Calculated properties

formula; space group; functional; remark; ΔH_mix from the P63/mmc end members Ag and In [meV per atom]
Ag1 In7; P-6m2; HSE03; doubtful: the cell and its end members may not have kept one structure; 26.96